{"formula": "α-cristobalite SiO2(101) with 4.9 single silanols per nm²", "case": "reaction Si-O-H* + InMe3 → Si-O-InMe2* + CH4 (next cycle's ligand exchange; following O-H* + SiCl4 → O-SiCl3* + HCl and then O-SiCl3* + H2O → O-SiCl2(OH)* + HCl and then O-SiCl2(OH)* + H2O → O-SiCl(OH)2* + HCl and then O-SiCl(OH)2* + H2O → O-Si(OH)3* + HCl; the grafted Si is bonded to one O of the surface), 1.63 nm² cell", "xc": "r2SCAN+rVV10", "d_In–O (newly formed bond, final state) [angstrom]": 2.09}